Computed values

## beta-ZrSi
PBEsol results
density of states within about 0.4 eV of the Fermi energy: 0.332 states/eV per atom

## HfNi2Si2 (space group I4/mmm), Sb substituting for Ni, 1 in 10
HISS results
density of states within about 0.4 eV of the Fermi energy: 0.232 states/eV per atom

## Hf1 N5 Nb1 Zr3 (space group I4mm), nitrogen-site selenium (SeN) (next to 4 Hf, 1 Nb and 1 Zr), 1 in 25
PBEsol results
density of states within about 0.4 eV of the Fermi energy: 0.361 states/eV per atom

## RuZnSn4 (space group I4/mcm), Mn substituting for Ru, 1 in 4
PBEsol results
remark: doubtful: the k-mesh, or the interpolation on it, may be too coarse
density of states within about 0.4 eV of the Fermi energy: 0.220 states/eV per atom

## Cr1 Ti3 Zr2 (space group P6_3/mmc)
HSE06 results
density of states within about 0.4 eV of the Fermi energy: 0.906 states/eV per atom

## L12 PtCu3, platinum-site magnesium (MgPt), 1 in 8
r2SCAN results
density of states within about 0.4 eV of the Fermi energy: 0.329 states/eV per atom

## B8 Cr1 W1 (space group Pmmm)
LDA results
density of states within about 0.4 eV of the Fermi energy: 0.132 states/eV per atom

## Zr2AuAl2 (space group P4/mbm), Pt substituting for Au, 1 in 8
PBEsol results
density of states within about 0.4 eV of the Fermi energy: 0.433 states/eV per atom

## Ti3C2Si (space group P63/mmc), Be substituting for Si, 1 in 8
HISS results
density of states within about 0.4 eV of the Fermi energy: 0.227 states/eV per atom

## La2Au4AgGe3 (space group P-4m2), neutral Ge vacancy (5-fold site), 30-atom cell
r²SCAN-L results
density of states within about 0.4 eV of the Fermi energy: 0.460 states/eV per atom

## Ir3 Ru1 (space group Pm-3m), neutral ruthenium vacancy (VRu), 32-atom cell
HISS results
density of states within about 0.4 eV of the Fermi energy: 0.616 states/eV per atom

## Ba2CuGeSi2 (space group Fmmm), neutral Cu vacancy, 24-atom cell
LDA results
density of states within about 0.4 eV of the Fermi energy: 0.428 states/eV per atom